DFT results

compound & space group & case & theory & remark & result \\
\hline
ordered ZnS$_{0.375}$Te$_{0.625}$ & Pm, No. 6 & neutral Zn monovacancy (V$_{Zn}$) (site 8 of 8), 32-atom cell & AM05 & doubtful & total spin moment per cell 0.149 Bohr magnetons; maximum local spin moment 0.031 Bohr magnetons \\
V2TiMoO8 & Cmm2 & - & PET-OMat-S (machine-learned potential) & - & arithmetic mean of the Voigt and Reuss shear moduli 95.41 GPa; Hill-averaged Young's modulus 247.9 GPa; Poisson's ratio (Voigt–Reuss–Hill average) 0.299; longitudinal wave velocity of the polycrystalline aggregate 8.374 km/s; transverse elastic wave velocity in the polycrystal 4.484 km/s; Debye temperature (elastic) 672.5 K \\